Calculated properties

We ran SevenNet-l3i5 (machine-learned potential) on ScInSi2O7 (C2) and found that its V/N is 12.1 Å^3/atom.